Formula & Symmetry & Case & Theory & Remark & Result \\
\hline
orthorhombic Mo4IrPt2Ag intermetallic & #25 & - & DFT-PBEsol & - & density of states within about 0.2 eV of the Fermi energy 0.703 states/eV per atom \\
monoclinic SbGaSe2Te & #8 & ε_biax = -0.5% in the (100) plane & vdW-DF-cx & - & density of states within about 0.2 eV of the Fermi energy 0.317 states/eV per atom \\
monoclinic AgInCuSn intermetallic & #6 & at a pressure of 1 GPa & DFT-PBE & - & density of states within about 0.2 eV of the Fermi energy 0.359 states/eV per atom \\
TiPt2Se6 & P-3m1 & -1.2% biaxial strain in the (0001) plane & GFN1-xTB (tight binding) & - & density of states within about 0.2 eV of the Fermi energy 0.905 states/eV per atom; ΔE vs. the undeformed cell 1.688 meV per atom; avg. in-plane stress (+ = tension) -1.144 GPa \\
Co2NiCu & I4/mmm & - & DFT-PBEsol & - & density of states within about 0.2 eV of the Fermi energy 1.157 states/eV per atom; mean Fermi velocity ⟨v_F⟩ 2.656 10⁵ m/s; spin polarization ratio near the Fermi energy -72.14 %; largest local spin magnetic moment μ_spin 1.630 μB; ħω_p (directional average) 6.149 eV; basal-plane Drude plasma energy ħω_p 6.172 eV \\
RuNi3Ge3Si & Pm & +2.4% biaxial strain in the (001) plane & DFT-PBE & - & density of states within about 0.2 eV of the Fermi energy 0.363 states/eV per atom; ΔE vs. the undeformed cell 11.57 meV per atom; avg. in-plane stress (+ = tension) 5.433 GPa \\
L10 titanium aluminide & - & - & DFT-PBEsol & - & density of states within about 0.2 eV of the Fermi energy 0.897 states/eV per atom; mean Fermi velocity ⟨v_F⟩ 3.743 10⁵ m/s; total-energy difference E − E_P3m1 -309.5 meV per atom \\
hexagonal HfV intermetallic & #187 & - & WC & - & density of states within about 0.2 eV of the Fermi energy 1.330 states/eV per atom; mean Fermi velocity ⟨v_F⟩ 2.270 10⁵ m/s; spin polarization ratio near the Fermi energy 53.78 %; largest local spin magnetic moment μ_spin 1.150 μB \\
tetragonal CrFeCuIn intermetallic & #99 & at a pressure of 8 GPa & DFT-PBE & not the ground state & density of states within about 0.2 eV of the Fermi energy 0.890 states/eV per atom; mean Fermi velocity ⟨v_F⟩ 1.954 10⁵ m/s; spin polarization ratio near the Fermi energy -3.33 %; largest local spin magnetic moment μ_spin 2.355 μB \\
trigonal tantalum niobium tungsten carbide (TaNbWC3) & #156 & uniaxially strained by -0.75% along [0001] & DFT (r2SCAN) & doubtful: the k-mesh, or the interpolation on it, may be too coarse & density of states within about 0.2 eV of the Fermi energy 0.385 states/eV per atom \\
bcc titanium & - & - & DFT (LDA) & - & density of states within about 0.2 eV of the Fermi energy 2.010 states/eV per atom; mean Fermi velocity ⟨v_F⟩ 3.266 10⁵ m/s \\
Zr2Ta3N5 & R-3m & - & optB88-vdW & doubtful & density of states within about 0.2 eV of the Fermi energy 0.429 states/eV per atom \\
Mn6IrNi & P-6m2 & - & PW91 & - & density of states within about 0.2 eV of the Fermi energy 0.813 states/eV per atom \\
trigonal copper hafnium nitride (CuHfN2) & #156 & uniaxially strained by -1.5% along [0001] & DFT-PBE & - & density of states within about 0.2 eV of the Fermi energy 0.876 states/eV per atom; mean Fermi velocity ⟨v_F⟩ 2.466 10⁵ m/s; ΔE vs. the undeformed cell 2.511 meV per atom \\
rhombohedral hafnium niobium nitride (Hf3Nb2N5) & #166 & at a pressure of 12 GPa & DFT-PBEsol & - & density of states within about 0.2 eV of the Fermi energy 0.331 states/eV per atom \\
iridium dioxide & - & atomically thin sheet & DFT-PBE & - & density of states within about 0.2 eV of the Fermi energy 0.829 states/eV per atom \\
tetragonal Mn3CoPdNi intermetallic & #99 & - & DFT-PBEsol & - & density of states within about 0.2 eV of the Fermi energy 0.528 states/eV per atom; spin polarization ratio near the Fermi energy 11.23 %; largest local spin magnetic moment μ_spin 3.679 μB \\
tetragonal TaW4Ru3 intermetallic & #123 & - & revTPSS & - & density of states within about 0.2 eV of the Fermi energy 0.876 states/eV per atom \\
orthorhombic WRuIr2 intermetallic & #25 & uniaxially strained by -1% along [001] & DFT-PBE & - & density of states within about 0.2 eV of the Fermi energy 0.623 states/eV per atom; mean Fermi velocity ⟨v_F⟩ 4.809 10⁵ m/s; ΔE vs. the undeformed cell 2.382 meV per atom; uniaxial tensile stress (negative in compression) -5.271 GPa \\
trigonal ReWS2Se2 & #156 & at a pressure of 6 GPa & DFT-PBE & - & density of states within about 0.2 eV of the Fermi energy 0.407 states/eV per atom \\
orthorhombic indium gold aluminum phosphide (InAuAl2P4) & #25 & uniaxially strained by -0.8% along [010] & DFT-PBE & - & density of states within about 0.2 eV of the Fermi energy 0.325 states/eV per atom \\
monoclinic AgInSn intermetallic & #8 & - & revPBE & - & density of states within about 0.2 eV of the Fermi energy 0.431 states/eV per atom \\
tetragonal lead titanium niobium oxide (Pb2TiNbO6) & #123 & - & RPBE & - & density of states within about 0.2 eV of the Fermi energy 0.252 states/eV per atom; spin polarization ratio near the Fermi energy 13.06 %; largest local spin magnetic moment μ_spin 0.237 μB \\
rhombohedral dizirconium silicide & #166 & - & rev-vdW-DF2 & - & density of states within about 0.2 eV of the Fermi energy 0.412 states/eV per atom; mean Fermi velocity ⟨v_F⟩ 2.802 10⁵ m/s; arithmetic mean of the Voigt and Reuss shear moduli 34.89 GPa; modulus of elasticity (Hill average) 93.69 GPa; second-order elastic constant C11 122.8 GPa; second-order elastic constant C12 88.17 GPa \\